Simulation summary

Q: What does DFT (r2SCAN) give for the (100) surface of Rh4HfY3 in P4/mmm (outermost layer 4 Rh, subsurface Y3Hf)?
A: The work function is 4.00 eV.

Task: estimate the DFT (r2SCAN) result for the (0001) surface of C14 Os2Y (outermost layer Os, subsurface Y).
Answer: work function 3.10 eV

Q: What does DFT (r2SCAN) give for the (001) surface of MnMo5Ta6 in Immm (outermost layer Ta2Mo2, subsurface Ta2MoMn)?
A: The work function is 4.70 eV.

Q: What does DFT (r2SCAN) give for the (11-21) surface of Rh3LaSi2 in P6/mmm (outermost layer LaRh2Si2, subsurface Rh)?
A: The work function is 4.06 eV.

Q: What does DFT (r2SCAN) give for the (101) surface of AlZrHf2 in P4/mmm (outermost layer HfAl, subsurface HfZr)?
A: The work function is 3.67 eV.

Task: estimate the DFT (r2SCAN) result for the (110) surface of WNbB3 in Cmcm (outermost layer Nb, subsurface W).
Answer: work function 4.28 eV

Q: What does DFT (r2SCAN) give for the (0001) surface of PtMgPr in P-62m (outermost layer Pr3Pt, subsurface Mg3Pt2)?
A: The work function is 2.96 eV.

Q: What does DFT (r2SCAN) give for the (0001) surface of Co12Y2P7 in P-6 (outermost layer YCo6P3, subsurface YCo6P4)?
A: The work function is 4.24 eV.

Q: What does DFT (r2SCAN) give for the (001) surface of Sr13Si14O in C2/m (ending in Si over 2 Sr)?
A: The work function is 3.31 eV.

Task: estimate the DFT (r2SCAN) result for the (110) surface of C11b Al2Fe (outermost layer Al2Fe, subsurface Al2Fe).
Answer: work function 4.58 eV

Q: What does DFT (r2SCAN) give for the (001) surface of FeNb4P in P4/mcc (outermost layer FeP, subsurface 4 Nb)?
A: The work function is 4.27 eV.

Task: estimate the DFT (r2SCAN) result for the (101) surface of Ni2BaP2 in I4/mmm (outermost layer half a plane of Ba, subsurface Ni).
Answer: work function 2.46 eV

Q: What does DFT (r2SCAN) give for the (001) surface of Al15AuCu4La5 in I4mm (outermost layer Au, subsurface 2 Al)?
A: The work function is 4.61 eV.

Task: estimate the DFT (r2SCAN) result for the (001) surface of AgGeSiP3 in Cm (ending in P over Ge).
Answer: work function 5.17 eV

Task: estimate the DFT (r2SCAN) result for the (10-11) surface of Rh5Y in P6/mmm (outermost layer Rh, subsurface Rh and Rh).
Answer: work function 4.50 eV

Task: estimate the DFT (r2SCAN) result for the (101) surface of Al2Sr in Imma (outermost layer Sr, subsurface 2 Al).
Answer: work function 2.31 eV

Q: What does DFT (r2SCAN) give for the (100) surface of Au2AgPd in P4/mmm (outermost layer AgAu, subsurface PdAu)?
A: The work function is 4.73 eV.

Task: estimate the DFT (r2SCAN) result for the (114) surface of AlCo4Mn3 in I4/mmm (outermost layer AlCo4Mn3, subsurface AlCo4Mn3).
Answer: work function 4.52 eV

Task: estimate the DFT (r2SCAN) result for the (011) surface of GaIrRuY2 in Imm2 (outermost layer Ir, subsurface Y).
Answer: work function 3.47 eV

Q: What does DFT (r2SCAN) give for the (101) surface of UFeSi in Pnma (ending in U over USi)?
A: The work function is 2.80 eV.

Q: What does DFT (r2SCAN) give for the (111) surface of Al9Fe2 in P21/c (outermost layer Al, subsurface Al and 2 Al)?
A: The work function is 4.11 eV.

Task: estimate the DFT (r2SCAN) result for the (100) surface of Ir2Gd in Fd-3m (outermost layer half a plane of Ir, subsurface Gd).
Answer: work function 3.84 eV

Task: estimate the DFT (r2SCAN) result for the (100) surface of Pd16S7 in I-43m (outermost layer 3 S, subsurface 2 Pd).
Answer: work function 5.68 eV

Q: What does DFT (r2SCAN) give for the (100) surface of IrMgLa4 in F-43m (outermost layer half a plane of Mg, subsurface 2 Ir)?
A: The work function is 3.23 eV.